Simulation summary

triclinic BaCu2TiS3Se (P1, #1); r2SCAN; mh* (harmonic average over directions): 0.646 mₑ
monoclinic Mg2PbSnS4 (P2/m, #10); PBEsol; mh* (harmonic average over directions): 0.321 mₑ; G_VRH: 35.17 GPa; E_VRH: 90.08 GPa; νH: 0.281; isotropic aggregate VP: 4.840 km s⁻¹; transverse sound velocity vt of the polycrystalline aggregate: 2.673 km s⁻¹
monoclinic Sc3BiSe4Cl4 (Cm, #8); LDA; mh* (harmonic average over directions): 2.179 mₑ
rhombohedral InAl4P4Sb (R3m, #160); BEEF-vdW; mh* (harmonic average over directions): 0.287 mₑ
orthorhombic ZnPb3S2Se2 (Pmm2, #25); HSE06 (remark: doubtful); mh* (harmonic average over directions): 0.225 mₑ
NbOsAs (F-43m); mTASK; mh* (harmonic average over directions): 0.466 mₑ
monoclinic Li2LaBiSe3S (Pm, #6); r2SCAN; mh* (harmonic average over directions): 0.523 mₑ; highest phonon frequency at q = 0 for the cell used in the calculation: 265.3 cm^-1; ΔE_mix vs. P2/m Li2LaBiSe4 and P2/m Li2LaBiS4: -5.752 meV atom⁻¹
monoclinic BaAsH (P21/m, #11); PBEsol+D3 (remark: doubtful: the gap is so narrow that the bands may be inverted); mh* (harmonic average over directions): 0.235 mₑ
orthorhombic CaMg2CdO4 (Cmmm, #65); PBEsol (remark: doubtful); mh* (harmonic average over directions): 0.882 mₑ
rhombohedral Mg2HfTiO6 (R3, #146); PBEsol (remark: doubtful: two programs disagree under PBEsol); mh* (harmonic average over directions): 2.668 mₑ
LaZr2NbO8 (I-4); PBEsol (remark: doubtful); mh* (harmonic average over directions): 2.183 mₑ
monoclinic K4InI4Br (Cm, #8); PBEsol; mh* (harmonic average over directions): 0.618 mₑ; G_VRH: 6.29 GPa; E_VRH: 16.37 GPa; highest phonon frequency at q = 0 for the cell used in the calculation: 118.3 cm^-1; ΔE_mix vs. I4/m K4InBr5 and I4/m K4InI5: 4.404 meV atom⁻¹; νH: 0.301